Simulation summary

the gas-phase reaction Ti(OtBu)4 + H2 → TiH(OtBu)3 + tBuOH; PBE0-D3(BJ) (remark: not checked against measurements; the saddle lies below the separated products); ΔH^‡ at 298 K for one step, referenced to isolated reactants 140.3 kJ mol⁻¹; activation entropy at 298 K and 1 bar for a single step, relative to separated reactants -132 J/(mol K)
gas-phase reaction RuCp2 + SiH(NH2)3 → RuHCp + Si(NH2)3(cyclo[CHCHCHCHCH]), second reactant: a molecular model of a hydride on nitride; surface modeled: silicon nitride; r2SCAN-D4//ωB97X-D3(BJ) (remark: not checked against measurements; the saddle lies below the separated products; another of the model's groups binds in the highest saddle, which may lie too low); enthalpy of the singlet transition state relative to the separated reactants at 298 K 194.8 kJ mol⁻¹
gas-phase reaction Ge(NiPr2)4 → GeH(NiPr2)3 + iPrN=CMe2; ωB97M(2)//PBE0-D3(BJ) (remark: not checked against measurements); Δ‡H at 298 K (one step) 270.8 kJ mol⁻¹
gas-phase reaction SiCl3N(C(CH3)(NCH3))(CH3) → CH3NC(CH3)NCH2 + SiHCl3; rev-vdW-DF2//PBE0-D3(BJ) (remark: the same calculation in ωB97M-V missed its lab check on main-group barriers); one-step enthalpy of activation, 298 K 219.9 kJ mol⁻¹
gas-phase reaction Mg(OtBu)2 → Mg(OH)(OtBu) + Me2C=CH2; r2SCAN-D4//PBE0-D3(BJ) (remark: not checked against measurements); Δ‡H at 298 K (one step) 246.5 kJ mol⁻¹
gas-phase protolysis Ir(acac)(cod) + HCl → Ir(cod)Cl + Hacac, Hacac: acetylacetone (enol), acac: acetylacetonate, cod: 1,5-cyclooctadiene; PBE0-D3(BJ)//ωB97X-D3(BJ) (remark: the same calculation in ωB97M-V missed its lab check on activation energies; the saddle lies below the separated products); enthalpy of the singlet transition state relative to the separated reactants at 298 K 26.9 kJ mol⁻¹
gas-phase reaction Te(NEt2)2 + NH3 → Te(NH2)(NEt2) + HNEt2; r2SCAN-D4//PBE0-D3(BJ) (remark: not checked against measurements; the barrier from the reactants' complex may be much higher); ΔH^‡ at 298 K for one step, referenced to isolated reactants 54.7 kJ mol⁻¹
gas-phase reaction MoO2Br2 + C6H5OH → MoO2(OC6H5)Br + HBr, second reactant: a molecular model of a phenolic hydroxyl; surface modeled: an oxidised carbon mask, or a resist; ωB97M-V//ωB97X-D3(BJ) (remark: not checked against measurements); enthalpy of the singlet transition state relative to the separated reactants at 298 K 46.2 kJ mol⁻¹
gas-phase reaction Zr(nBu)Cl3 → ZrHCl3 + C4H8, C4H8: 1-butene; PBE0-D3(BJ) (remark: not checked against measurements; the saddle lies below the separated products); Δ‡H at 298 K (one step) 110.3 kJ mol⁻¹; activation entropy ΔS‡ at T = 298 K and p = 1 bar for a single step -14 J/(mol K)
gas-phase reaction In(tBu)3 → InH(tBu)2 + Me2C=CH2; CCSD(T)//PBE0-D3(BJ) (remark: not checked against measurements); Δ‡H at 298 K (one step) 150.1 kJ mol⁻¹
homogeneous gas reaction HfF4 + H → HfF3 + HF (abstraction by H); CCSD(T)//ωB97X-D3(BJ) (remark: the same calculation in ωB97M-V missed its lab check on activation energies; the saddle lies below the separated products; strong spin-orbit coupling is left out; its basis overbinds saddles with such heavy atoms, so the barrier is probably too low); doublet TS enthalpy relative to isolated reactants (T = 298 K) 98.2 kJ mol⁻¹
gas-phase reaction SiMe3Cl + H2O → SiMe3(OH) + HCl; CCSD(T)//PBE0-D3(BJ) (remark: not checked against measurements; the barrier from the reactants' complex may be much higher); ΔH^‡ at 298 K for one step, referenced to isolated reactants 108.2 kJ mol⁻¹
insertion Ta(CH3)3Cl2(g) + SiH2(g) → Ta(SiH2CH3)(CH3)2Cl2(g); PW6B95-D3(BJ)//ωB97X-D3(BJ) (remark: the same calculation in ωB97M-V missed its lab check on activation energies; a lower saddle may exist); enthalpy of the singlet transition state relative to the separated reactants at 298 K 7.1 kJ mol⁻¹
reaction of TiF4 with Si2Cl6 to form Ti(SiCl3)F3 and SiCl3F in the gas phase; ωB97M-V//ωB97X-D3(BJ) (remark: not checked against measurements; a far lower saddle may exist); enthalpy of the singlet transition state relative to the separated reactants at 298 K 188.8 kJ mol⁻¹
gas-phase reaction SiH2(NEt2)2 + NH3 → SiH(NH2)(NEt2)2 + H2; ωB97M-V//PBE0-D3(BJ) (remark: not checked against measurements; the barrier from the reactants' complex may be much higher); ΔH^‡ at 298 K for one step, referenced to isolated reactants 137.8 kJ mol⁻¹; apparent Gibbs free energy barrier of the single step at 298 K and 1 bar, relative to infinitely separated reactants 190 kJ mol⁻¹; apparent Gibbs free energy barrier of the single step at 500 K and 1 bar, relative to infinitely separated reactants 226 kJ mol⁻¹; apparent Gibbs free energy barrier of the single step at 700 K and 1 bar, relative to infinitely separated reactants 260 kJ mol⁻¹
gas-phase reaction SeH(NEt2) → SeH(NHEt) + C2H4; r2SCAN-D4//PBE0-D3(BJ) (remark: not checked against measurements); Δ‡H at 298 K (one step) 245.9 kJ mol⁻¹
gas-phase reaction SiH2(NMe2)2 → Si(NMe2)2 + H2; CCSD(T)//PBE0-D3(BJ) (remark: the same calculation in ωB97M-V missed its lab check); Δ‡H at 298 K (one step) 301.5 kJ mol⁻¹
gas-phase reaction Al(CH3CH(CH2)CH3)I2 → AlHI2 + CH3C(CH2)CH3; ωB97M(2)//PBE0-D3(BJ) (remark: the same calculation in ωB97M-V missed its lab check on main-group barriers; the saddle lies below the separated products); one-step enthalpy of activation, 298 K 113.7 kJ mol⁻¹
gas-phase reaction AlH(CH3)F → AlF + CH4; r2SCAN-D4//PBE0-D3(BJ) (remark: the same calculation in ωB97M-V missed its lab check on main-group barriers); one-step enthalpy of activation, 298 K 312.9 kJ mol⁻¹
the gas-phase silylation WF6 + SiHCl3 → W(SiCl3)F5 + HF; CCSD(T)//ωB97X-D3(BJ) (remark: not checked against measurements; its basis overbinds saddles with such heavy atoms, so the barrier is probably too low); enthalpy of the singlet transition state relative to the separated reactants at 298 K 233.8 kJ mol⁻¹
the gas-phase reaction GeMe3(NEt2) → GeMe3(NHEt) + C2H4; r2SCAN-D4//PBE0-D3(BJ) (remark: not checked against measurements); Δ‡H at 298 K (one step) 247.5 kJ mol⁻¹
gas-phase reaction Ge(OiPr)2 → Ge(OH)(OiPr) + propene; r2SCAN-D4//PBE0-D3(BJ) (remark: not checked against measurements); Δ‡H at 298 K (one step) 230.6 kJ mol⁻¹
the gas-phase reaction Ru(Me-amd)2(CO)2 + H2 → RuH(Me-amd)(CO)2 + HMe-amd, Me-amd: N,N'-dimethylacetamidinato; ωB97M(2)//PBE0-D3(BJ) (remark: not checked against measurements; oxidative addition wasn't searched); ΔH^‡ at 298 K for one step, referenced to isolated reactants 102.2 kJ mol⁻¹
gas-phase reaction ReO3Me + NH3 → ReO3(NH2) + CH4; r2SCAN-D4//PBE0-D3(BJ) (remark: not checked against measurements; the barrier from the reactants' complex may be much higher); ΔH^‡ at 298 K for one step, referenced to isolated reactants 144.0 kJ mol⁻¹
gas-phase reaction Te(tBu)2 + NH3 → Te(tBu)(NH2) + isobutane; ωB97M-V//PBE0-D3(BJ) (remark: not checked against measurements; the barrier from the reactants' complex may be much higher); ΔH^‡ at 298 K for one step, referenced to isolated reactants 241.6 kJ mol⁻¹; apparent Gibbs free energy barrier of the single step at 298 K and 1 bar, relative to infinitely separated reactants 284 kJ mol⁻¹; apparent Gibbs free energy barrier of the single step at 500 K and 1 bar, relative to infinitely separated reactants 314 kJ mol⁻¹; apparent Gibbs free energy barrier of the single step at 700 K and 1 bar, relative to infinitely separated reactants 344 kJ mol⁻¹
the gas-phase silylation SiBr4 + Si2H6 → SiH3SiBr3 + SiH3Br; r2SCAN-D4//ωB97X-D3(BJ) (remark: not checked against measurements); enthalpy of the singlet transition state relative to the separated reactants at 298 K 242.5 kJ mol⁻¹
reaction of AlF3 with SiH2Cl2 to form Al(SiHCl2)F2 and HF in the gas phase; PBE0-D3(BJ)//ωB97X-D3(BJ) (remark: not checked against measurements; the saddle lies below the separated products); enthalpy of the singlet transition state relative to the separated reactants at 298 K 147.6 kJ mol⁻¹
gas-phase reaction Al(tBu)3 → AlH(tBu)2 + Me2C=CH2; ωB97M-V//PBE0-D3(BJ) (remark: this method missed its lab check); Δ‡H at 298 K (one step) 126.2 kJ mol⁻¹; Gibbs free energy of activation at 298 K and 1 bar (one step) 128 kJ mol⁻¹; Gibbs free energy of activation at 500 K and 1 bar (one step) 128 kJ mol⁻¹; Gibbs free energy of activation at 700 K and 1 bar (one step) 129 kJ mol⁻¹
the gas-phase reaction As(OEt)3 + H2O → As(OH)(OEt)2 + EtOH; PBE0-D3(BJ)//ωB97M-V (remark: not checked against measurements; the barrier from the reactants' complex may be much higher); ΔH^‡ at 298 K for one step, referenced to isolated reactants 90.8 kJ mol⁻¹
gas-phase reaction SbH3 + H2O → SbH2(OH) + H2; CCSD(T)//PBE0-D3(BJ) (remark: not checked against measurements; the barrier from the reactants' complex may be much higher); ΔH^‡ at 298 K for one step, referenced to isolated reactants 181.0 kJ mol⁻¹
gas-phase reaction Ru(cymene) + Si(OH)(NH2)3 → RuH(OSi(NH2)3)(cymene), second reactant: a molecular model of a silanol on nitride; surface modeled: silicon nitride; cymene: p-cymene; r2SCAN-D4//ωB97X-D3(BJ) (ωB97X-V for some structures) (remark: not checked against measurements; another of the model's groups binds in the highest saddle, which may lie too low); enthalpy barrier at 298 K with respect to the free reactants on the triplet potential energy surface -53.7 kJ mol⁻¹
addition reaction MoO2Cl2 + SiH2Cl2 → MoO(SiH2ClO)Cl3 in the gas phase; r2SCAN-D4//ωB97X-D3(BJ) (remark: not checked against measurements); enthalpy of the singlet transition state relative to the separated reactants at 298 K 63.4 kJ mol⁻¹